Simulation summary

Substitutional Si on the In site (Si_In) (site 1 of 2) in In2GaAl3P6 (#5) (substituted fraction x = 1/6) was studied in r²SCAN, where its lattice parameter along the a axis equals 5.589 Å, its lattice parameter b equals 16.75 Å, its lattice parameter c equals 5.564 Å, its average distance from the dopant site to its 4 nearest neighbors equals 2.308 Å and its ΔV/V (per-atom volumes) equals -1.813 %.
A neutral vacant P site (Va_P) (site 4 of 4) in ordered In0.875Ga0.125P (#42) (32-atom simulation cell, with respect to the elemental phases) was studied in SevenNet-l3i5+D3(BJ) (machine-learned potential), where its energy of formation equals 2.0 eV.
Within rSCAN, Cd substituting for B in BN (F-43m) (1 in 27) (remark: doubtful: it includes the strain energy of another functional's geometry) is found to have a ΔE_sub of 12.9 eV.
Within DFT-LDA, the YNi2CuGa4 (11-20) surface (#166) (4.1 Å thick) is found to have a WF of 4.5 eV.
Within r²SCAN, the LuAu4 (110) surface (#87) (14.1 Å thick) is found to have an average nearest-neighbor distance of 2.899 Å, a height difference between the highest and lowest nuclei in the film of 13.07 Å and a minimum distance between any two atoms of 2.860 Å.
Within r²SCAN+rVV10, substitutional Mg on the Mn site (Mg_Mn) (site 2 of 2) in CaMn2SnO6 (#146) (substituted fraction x = 1/8) is found to have a ΔE_sub of -1.9 eV.
FeCoNi3 (#63) was studied in MACE-MPA-0 (machine-learned potential), where its Hill shear modulus equals 100.9 GPa, its Young's modulus (Voigt–Reuss–Hill average) equals 259.6 GPa, its Poisson's ratio (Hill) equals 0.287, its longitudinal wave velocity of the polycrystalline aggregate equals 6.245 km s⁻¹, its transverse elastic wave velocity in the polycrystal equals 3.415 km s⁻¹ and its elastic-constant Debye temperature TD equals 507.2 K.
V5Sb4 (I4/m) was studied in DFT-LDA, where its near-Fermi-level density of states (DOS, window half-width ≈ 0.4 eV) equals 0.768 states/eV per atom.